Ca5Se4Te in I4/m, No. 87 by r2SCAN+D3(BJ)-ATM => calculated minimum direct energy gap 2.815 eV